Task: estimate the r²SCAN result for RuCoSiP in Pmn2<sub>1</sub>, #31.
Answer: compression modulus 222 GPa

Q: What does r2SCAN+rVV10 give for Na<sub>2</sub>C<sub>12</sub>(BH<sub>4</sub>) in P3m1, #156?
A: The atomic volume is 9.1 Å³/atom.

Q: What does r²SCAN give for a (1 -1 0)-oriented MoTa<sub>6</sub>PdLa<sub>8</sub>O<sub>32</sub> surface in P1, #1 (remark: may be polar)?
A: The surface energy γ is 1.19 J m⁻².

Task: estimate the optB86b-vdW result for Hg<sub>2</sub>Ag<sub>5</sub> in R-3m, #166.
Answer: magnetic moment 0.00 μB per atom

Task: estimate the the study of a defect (r2SCAN, along one configuration coordinate) result for Ni at the Cu position (Ni<sub>Cu</sub>) in Sn<sub>4</sub>Be<sub>5</sub>Cu<sub>4</sub>Li<sub>6</sub>SiS<sub>20</sub> in I-4, #82.
Answer: FWHM of the defect emission band at 300 K 0.30 eV and HR factor of the defect 6.8

Task: estimate the r²SCAN result for AlGaF<sub>6</sub> in R-3, #148.
Answer: formation energy per atom -3.38 eV/atom

Q: What does r2SCAN+rVV10 give for W<sub>6</sub>VFeSe<sub>16</sub> in Pmm2, #25?
A: The formation energy per atom is -0.56 eV/atom.

Q: What does r2SCANh give for Li4Ta7PoO22 in P1?
A: The atomic volume is 12.2 Å³/atom.

Q: What does r2SCAN+rVV10 give for InNaGeSe<sub>4</sub> in P1, #1?
A: The elastic shear modulus is 10 GPa and the modulus of elasticity in tension is 25 GPa.

Task: estimate the r²SCAN result for Be<sub>4</sub>Zn<sub>2</sub>CdMgTe<sub>8</sub> in P-4, #81.
Answer: ion-clamped dielectric constant (r²SCAN) 7.01

Task: estimate the r²SCAN result for a (1 1 1)-oriented Ga<sub>4</sub>Cd<sub>2</sub>Cu<sub>5</sub>Na surface in P4/mbm, #127.
Answer: surface energy γ 0.86 J m⁻²

Q: What does r²SCAN give for a neutral vacant O site (Va<sub>O</sub>) in Ta<sub>8</sub>Ir<sub>8</sub>Sr<sub>15</sub>NaO<sub>48</sub> in R3, #146?
A: The M<sub>tot</sub>(with vacancy) − M<sub>tot</sub>(pristine) is 0.88 Bohr magnetons.

Task: estimate the r2SCAN+rVV10 result for CaFe2O4-type La<sub>2</sub>BaO<sub>4</sub>.
Answer: magnetic moment 0.00 μB per atom

Task: estimate the HSE06, as a correction to r2SCAN+rVV10 result for a (1 0 0)-oriented GeSi<sub>2</sub>O<sub>6</sub> surface in Pnma, #62 (against: GaAs).
Answer: HSE06 depth of the valence band maximum below the vacuum level 9.74 eV and HSE06 electron affinity 3.74 eV

Q: What does r2SCAN+rVV10 give for Lu3BiS6 in C2/m?
A: The atomic volume is 24.6 Å³/atom.

Task: estimate the r²SCAN result for a (1 0 1)-oriented AuMo<sub>2</sub>Ti surface in P4<sub>2</sub>/mmc, #131.
Answer: electron work function 4.22 eV

Q: What does r2SCAN+rVV10 give for RhIn in P4/mmm?
A: The ρ is 11.12 g cm⁻³, the E<sub>coh</sub> per atom is 4.77 eV/atom and the density of states at the Fermi energy is 0.324 per eV per atom.

Q: What does r2SCAN+rVV10 give for MgPb<sub>4</sub>Se<sub>5</sub> in C2/m, #12?
A: The compression modulus is 53 GPa.

Q: What does r2SCAN+rVV10 give for Ba<sub>4</sub>Hf<sub>3</sub>O<sub>12</sub> in C2/m, #12?
A: The formation energy per atom is -3.21 eV/atom.

Task: estimate the r2SCAN+rVV10 result for a (0 1 0)-oriented In<sub>3</sub>Mg<sub>2</sub> surface in Cmmm, #65.
Answer: surface energy γ 0.72 J m⁻²

Task: estimate the HSE06+D3 result for K2WS4 in Pnma.
Answer: calculated VBM–CBM gap 2.54 eV

Q: What does r2SCAN+rVV10 give for a neutral Te vacancy in CuZnTaTe4 in I222?
A: The M<sub>tot</sub>(with vacancy) − M<sub>tot</sub>(pristine) is 0.00 Bohr magnetons.

Q: What does r²SCAN give for Al<sub>4</sub>OsSr in Pmma, #51?
A: The magnetic moment is 0.00 μB per atom.

Q: What does r²SCAN give for interstitial H in Mg4Ir7As6 in Im-3m?
A: The H binding energy (one added atom) is -0.66 eV, the volume occupied by a single inserted H atom is 3.9 Å3 and the change in the cell's net magnetic moment due to a single hydrogen interstitial is 0.00 Bohr magnetons.